DFT results

Calculations on a neutral K vacancy in KNa2AsI6 (space group R3) (40-atom cell, from the pure elements) with r²SCAN+D3(BJ) yield an energy of formation of 4.26 eV. With DFT-PBEsol, we obtain for a 2D slab of monoclinic PtSSe (space group Pm) (2-layer stack) an E_vac − E_VBM of 5.32 eV. Calculations on the (100) facet of tetragonal Nb6PtV (space group I4/mmm) (6.8 Å thick film) with PET-OMAD-S (machine-learned potential) yield a surface formation energy of 2.19 J/m2. With DFT-PBEsol, we obtain for the (101) facet of tetragonal Co2Sc3Zn (space group P4/mmm) (5.9 Å thick film) a total magnetic moment per atom of 0.13 μB/atom. With hybrid DFT (HSE06), we obtain for a neutral S-on-Se antisite (site 2 of 3) in WMoSSe3 (space group Pmm2) (48-atom cell) a theoretical widest gap in the density of states around E_F of 1.540 eV and a theoretical HOMO-LUMO gap of 1.540 eV. Calculations on tetragonal CrPt5 (space group P4/mmm) with DFT-PBEsol yield a transverse wave speed c_T in a polycrystalline solid of 2.240 km s⁻¹ and a Debye temperature derived from elastic moduli of 308.0 K. Calculations on tetragonal FSe2SrY (space group P4/nmm) with PET-MAD-S 1.6+D3(BJ) (machine-learned potential) yield a formation energy from the elements of -2.85 eV per atom. With r²SCAN+D3(BJ), we obtain for an O_N center in hexagonal BiNSr3 (space group P6_3/mmc) (site fraction 1/6) (remark: doubtful) a ΔE_sub of -3.23 eV.